## Cd2SnZn2Te5 in Cc, No. 9
PET-MAD-S 1.6 (machine-learned potential) results
E_f: -0.44 eV per atom

## CaRhIn in Pnma, No. 62
DFT (PBEsol) results
E_f: -0.52 eV per atom

## NbS2 in P-6m2, No. 187
r²SCAN+D3(BJ) results
E_f: -1.27 eV per atom
experiment: NbS2 (phase not stated): formation enthalpy -356 kJ/mol (298.15 K)

## Rh5Mn in P-3m1
rVV10 results
E_f: 0.00 eV per atom

## MgZnGa in I4mm
hybrid DFT (HSE06) results
remark: doubtful: it includes the strain energy of another functional's geometry
E_f: -0.02 eV per atom

## Mg3La4Ag in P4/mmm, No. 123
DFT (r2SCAN) results
E_f: -0.17 eV per atom

## CsLi2AsO4 in I-42m
MACE-MPA-0+D3(BJ) (machine-learned potential) results
E_f: -1.90 eV per atom

## Zr2PtIr3Si4 in P-4m2
vdW-DF2 results
E_f: -0.66 eV per atom

## CuAl in P-6m2
DFT-LDA results
remark: doubtful: it includes the strain energy of another functional's geometry
E_f: -0.02 eV per atom
experiment: CuAl (C2/m): formation enthalpy -9.5 kcal/mol, or -0.206 eV/atom (298 K)

## Pb2SnSTeSe in Cm, No. 8
MACE-MPA-0 (machine-learned potential) results
E_f: -0.45 eV per atom

## TiMoReS6 in P3m1
r²SCAN+rVV10 results
E_f: -0.98 eV per atom

## Hf3SnSe7Te in P3m1, No. 156
hybrid DFT (HSE06) results
remark: doubtful: it includes the strain energy of another functional's geometry
E_f: -1.19 eV per atom

## Co2OS in Pmmn, No. 59
DFT (PBEsol) results
E_f: -0.50 eV per atom

## Zr5NiZn4 in P4/mmm, No. 123
DFT-LDA results
remark: doubtful: it includes the strain energy of another functional's geometry
E_f: -0.29 eV per atom

## PbSe in Cmcm, No. 63
DFT-LDA results
remark: doubtful: it includes the strain energy of another functional's geometry
E_f: -0.47 eV per atom
experiment: PbSe (Fm-3m): formation enthalpy -102.9 kJ/mol (298 K)

## Sr2CdZnO2Se2 in P3m1, No. 156
LAK results
E_f: -1.97 eV per atom